Simulation summary

formula  space group  system  theory  remark  result
In₂Al₃As₄Sb  #160  point defect V_In⁰ (next to 3 As and 1 Sb), 30 atoms per supercell  GGA-PBEsol  doubtful  cell spin magnetic moment 0.003 μB; maximum site-projected spin moment 0.000 μB
HfSeS  Cm  Sb substituting for Se (site 1 of 2), 11.1% Sb  r2SCAN+rVV10  doubtful: the moment doesn't fit the electron count, so bands are partly filled on this k-mesh  cell spin magnetic moment 0.832 μB; maximum site-projected spin moment 0.189 μB
zinc-blende aluminum monophosphide  #216  point defect Ge_Al, 1-in-16 replacement  r2SCAN meta-GGA  doubtful: the moment doesn't fit the electron count, so bands are partly filled on this k-mesh  cell spin magnetic moment 0.704 μB; maximum site-projected spin moment 0.086 μB
YSc₆InN₈  #65  point defect V_Sc⁰ (site 2 of 2), 32 atoms per supercell  r2SCAN meta-GGA  doubtful: the moment doesn't fit the electron count, so bands are partly filled on this k-mesh  cell spin magnetic moment 2.832 μB; maximum site-projected spin moment 0.295 μB
SiGe  P3m1  neutral Ge interstitial, 32-atom cell  GGA-PBE  doubtful  cell spin magnetic moment 0.334 μB; maximum site-projected spin moment 0.125 μB
strontium hydride bromide  #129  point defect V_H⁰, 24 atoms per supercell  GGA-PBEsol  -  cell spin magnetic moment 0.999 μB; maximum site-projected spin moment 0.050 μB
In3AlO6  R3  Cd substituting for In (site 1 of 3), 1 in 12  r2SCAN meta-GGA  -  cell spin magnetic moment 1 μB; maximum site-projected spin moment 0.107 μB
WSeTe  -  point defect Sb_W in a sheet, 1-in-12 replacement  vdW-DF-cx  doubtful  cell spin magnetic moment 0.999 μB
yttrium(III) nitride  #194  point defect C_N, 1-in-24 replacement  r2SCAN meta-GGA  -  cell spin magnetic moment 1 μB
NaSi2N3  Cm  neutral N vacancy (3-fold site), 36-atom cell  r2SCAN meta-GGA  -  cell spin magnetic moment 1 μB; maximum site-projected spin moment 0.168 μB
GaAlInN₃  #156  point defect V_Ga⁰, 24 atoms per supercell  AM05  doubtful: the moment doesn't fit the electron count, so bands are partly filled on this k-mesh  cell spin magnetic moment 1.279 μB; maximum site-projected spin moment 0.149 μB
Na₁₄Mn₂O₉  #147  point defect H_O (site 3 of 3), 1-in-9 replacement  AM05+U  doubtful: the moment doesn't fit the electron count, so bands are partly filled on this k-mesh  cell spin magnetic moment 10.12 μB; maximum site-projected spin moment 4.511 μB
MgInAlO₄  #74  point defect Zn_Al, 1-in-4 replacement  GGA-PBEsol  doubtful: the moment doesn't fit the electron count, so bands are partly filled on this k-mesh  cell spin magnetic moment 0.622 μB; maximum site-projected spin moment 0.071 μB
Ge₅Si  #156  point defect Ga_Ge (site 7 of 10), 2.5% Ga doping  r2SCAN meta-GGA  doubtful  cell spin magnetic moment 0.328 μB; maximum site-projected spin moment 0.022 μB
β-aluminum trifluoride  -  point defect Sn_Al (site 1 of 2), 1-in-6 replacement  GGA-PBE  -  cell spin magnetic moment 1 μB
YInAlGaO₆  #146  point defect Sn_In, 1-in-4 replacement  GGA-PBEsol  doubtful  cell spin magnetic moment 0.926 μB
tritin tetranitride  #141  point defect In_Sn (6-fold site), 1-in-12 replacement  r2SCAN meta-GGA  -  cell spin magnetic moment 0.998 μB; maximum site-projected spin moment 0.105 μB
Al₆PAs₅  #156  point defect V_As⁰ (site 4 of 5), 48 atoms per supercell  GGA-PBEsol  doubtful: the moment doesn't fit the electron count, so bands are partly filled on this k-mesh  cell spin magnetic moment 0.778 μB; maximum site-projected spin moment 0.043 μB
Ge₄Te₃Se  -  point defect Sb_Te (site 2 of 2) in a sheet, 16.7% Sb doping  HSEsol  doubtful  cell spin magnetic moment 0.000 μB; maximum site-projected spin moment 0.000 μB
HfZrSi₂O₈  #119  point defect Hᵢ⁰, 36 atoms per supercell  AM05  -  cell spin magnetic moment 1 μB; maximum site-projected spin moment 0.414 μB
Ba₂LiOsO₆  #225  point defect Sr_Ba, 12.5% Sr doping  GGA-PBE  -  cell spin magnetic moment 0.076 μB; maximum site-projected spin moment 0.008 μB
ZnCdAl4O8  F-43m  neutral Cd-on-Al antisite, 28-atom cell  revPBE  doubtful  cell spin magnetic moment 0.497 μB; maximum site-projected spin moment 0.075 μB
In₄Al₂As₅Sb  #8  point defect V_As⁰ (site 4 of 5), 36 atoms per supercell  revPBE  doubtful  cell spin magnetic moment 0.205 μB; maximum site-projected spin moment 0.036 μB
Mo₄S₃Se₅  #156  point defect Nb_Mo (site 1 of 4), 1-in-12 replacement  DFT-LDA  doubtful  cell spin magnetic moment 0.000 μB; maximum site-projected spin moment 0.000 μB
lead dibromide  #186  point defect V_Br⁰ (site 1 of 2), 24 atoms per supercell  rev-vdW-DF2  doubtful: the moment doesn't fit the electron count, so bands are partly filled on this k-mesh  cell spin magnetic moment 0.780 μB; maximum site-projected spin moment 0.074 μB
La₅LuO₉  #8  point defect N_O (site 2 of 9), 11.1% N doping  DFT-LDA  -  cell spin magnetic moment 1 μB; maximum site-projected spin moment 0.259 μB
double perovskite barium yttrium tantalate  #225  point defect W_Ta, 1-in-4 replacement  WC  doubtful  cell spin magnetic moment 0.333 μB; maximum site-projected spin moment 0.201 μB
stannous metaphosphate  #146  point defect Si_P (site 1 of 2), 25% Si doping  vdW-DF-C09  -  cell spin magnetic moment 0.998 μB; maximum site-projected spin moment 0.267 μB
WMoO₄  #187  point defect V_W⁰, 24 atoms per supercell  PBE+D3(BJ)  -  cell spin magnetic moment 0.093 μB; maximum site-projected spin moment 0.021 μB
germanium  -  point defect Geᵢ⁰, 32 atoms per supercell  RPBE  doubtful: the moment doesn't fit the electron count, so bands are partly filled on this k-mesh  cell spin magnetic moment 1.106 μB; maximum site-projected spin moment 0.085 μB
Ba₂LaNbO₆  #12  point defect V_O⁰ (4-fold site), 40 atoms per supercell  GGA-PBEsol  doubtful: the moment doesn't fit the electron count, so bands are partly filled on this k-mesh  cell spin magnetic moment 0.789 μB; maximum site-projected spin moment 0.048 μB
InGa₃Se₃S  #156  point defect As_Se (site 1 of 3), 1-in-12 replacement  PBE+D3(BJ)  doubtful: the moment doesn't fit the electron count, so bands are partly filled on this k-mesh  cell spin magnetic moment 0.555 μB; maximum site-projected spin moment 0.042 μB